TaNbTiN3 (space group P-62c) | GGA-PBEsol | density 9.278 g cm⁻³ | mean nearest-neighbor separation 2.063 Å | unit-cell parameter a 5.142 Å | unit-cell parameter c 5.686 Å
NaLaHf2O6 (space group Amm2) | GGA-PBEsol | density 7.569 g cm⁻³ | mean nearest-neighbor separation 2.130 Å | unit-cell parameter a 8.206 Å | cell parameter along the b axis 5.709 Å | unit-cell parameter c 5.759 Å | mean Hf-site bond distance (CN = 6) 2.050 Å
triiron silicide (Fe3Si) (space group Pm-3n) | GGA-PBE | density 7.102 g cm⁻³ | mean nearest-neighbor separation 2.319 Å | unit-cell parameter a 4.506 Å | mean Fe-site bond distance (CN = 14) 2.618 Å [measured: Fe3Si (cubic, Fm-3m): density = 7.23 g/cm³]
Ba2YNbO6 (space group Fm-3m), +0.75% biaxial strain in the (110) plane | GGA-PBE | density 5.912 g cm⁻³ | mean nearest-neighbor separation 2.231 Å | shortest center-to-vertex distance in the Ba coordination polyhedron 2.992 Å | longest Ba–X distance (X = first-shell neighbor) 3.036 Å | strain component in the direction normal to (110) -0.556 % [measured: unstrained Ba2YNbO6 (Fm-3m): density = 6.11 g/cm³]